DFT results

We ran PBEsol on the band of the Si-O stretch of OH bonded to Si (mixed with the motion of the slab's own bonds; the lower in wavenumber of 2 such; 4 modes per cell) at the reacting site before the step O-H* + O-Ru(C5H5)* → (O)2Ru* + CpH (earlier: RuCp2 binds at O-H and loses Cp as CpH) on amorphous SiO<sub>2</sub> with a surface OH density of 4.1 nm⁻² (1.5 nm² cell) (remark: not checked against measurements; one small patch, and a learned potential made the glass) and found that its out-of-plane IR intensity per cell is 91 km/mol.